When Au3AgZn4(11-20) (R-3m) (6.6 Å thin film) is calculated with r²SCAN, the density of states within about 0.2 eV of the Fermi energy is 0.280 states/eV per atom.